Ba3NF3 in P2_1/m by r²SCAN → nearest neighbours (Ba–F) 2.58 Å, nearest neighbours (Ba–N) 2.73 Å
RaCoAm2S5 in I4/mcm by r²SCAN → states at the Fermi level 0.71 per eV per atom
Y2Cu5Ga3 in Ibam by r²SCAN → unscreened plasma energy of free electrons 4.43 eV, least unscreened plasma energy over polarisations 4.18 eV, lowest plasmon 13.58 eV, plasmonic quality −ε1/ε2 at 633 nm 1.6, sunlight absorbed by an opaque piece 28 %, daylight through a 10 nm film 49 %
Cu6SnWSe8 in F-43m by HSE → calculated band gap 1.06 eV